Simulation summary

Bi3NbO7 (space group C2221), neutral Nb vacancy, 44-atom cell, from the pure elements / r²SCAN (remark: doubtful) / formation energy: 13.2 eV
Nb₂Mn₃Pt (space group R3̄m), neutral Mn_Pt, relative to the pure elements, supercell of 24 atoms / HSE06 (remark: doubtful: it includes the strain energy of another functional's geometry) / formation energy: -8.3 eV
Zn₆S₄SeTe (space group Cm), neutral V_Zn (site 2 of 6), relative to the pure elements, supercell of 36 atoms / SevenNet-l3i5 (machine-learned potential) / formation energy: 1.8 eV
NbRh₂Cu (space group P4/mmm), neutral Bᵢ, relative to the pure elements, supercell of 32 atoms / PBEsol / formation energy: 1.0 eV